Computed values

DFT-HSE06 predicts that orthorhombic Cs2HfO3 (Cmcm) has a computed band gap of 5.38 eV. DFT-r2SCAN gives NiB4 (R-3m) a bulk modulus of 258 GPa. DFT-r2SCAN gives the (210) surface of B2 RuGa (Pm-3m) a surface energy of 2.19 J/m². r2SCAN+rVV10 predicts that orthorhombic Ba2ZnSe3 (Pnma) has a bulk modulus of 42 GPa. DFT-r2SCAN gives the (01-12) face of delafossite AgInO2 a surface energy of 0.78 J/m². r2SCAN+D4 gives monoclinic C6N4 (P2_1/c) a bulk modulus of 9 GPa. a test of r2SCAN's magnetic order (no splitting calculated) predicts that rhombohedral Gd3YO6 (R-3) (remark: not an altermagnet) has a mean altermagnetic splitting in HSE06 of 0.000 eV. DFT-r2SCAN predicts that wurtzite MgSe (P63mc) has a volume of 26.3 Å³ per atom.